DFT results

Ni7Si3 (C2/m), (510) surface by BEEF-vdW, on RPBE's structures => adsorption energy ΔE_S calculated with the BEEF-vdW functional -1.69 eV
Cu6Al5 (Cmmm), (111) surface by BEEF-vdW, on RPBE's structures => adsorption energy ΔE_S calculated with the BEEF-vdW functional -1.53 eV
Al3 Cu7 (510) (C2/m) by BEEF-vdW, on RPBE's structures => adsorption energy ΔE_S calculated with the BEEF-vdW functional -1.44 eV
Cu3 Sc1 (100) (Pm-3m) by BEEF-vdW, on RPBE's structures => adsorption energy ΔE_S calculated with the BEEF-vdW functional -3.89 eV